Computed values

r2SCAN+rVV10 gives tetragonal (P42/nmc) Hf0.5Zr0.5O2 with Pr on 12.5% of the cation sites and compensating vacancies on 3.12% of the O sites (stress-free, one quasi-random Hf14Zr14Pr4O62 cell) (remark: the tetragonal cell is distorted, and is tetragonal only on average) an effective coordination number (ECN) of Pr of 7.7, a mean Pr bond length of 2.411 angstrom, an effective coordination number (ECN) of Hf of 6.6, a mean Hf bond length of 2.137 angstrom, an effective coordination number (ECN) of Zr of 7.0 and a mean Zr bond length of 2.163 angstrom.